Simulation summary

crystal, space group, method, V/N [Å3/atom]
CrTi₃Te₈, R-3m, r2SCAN+rVV10, 27.9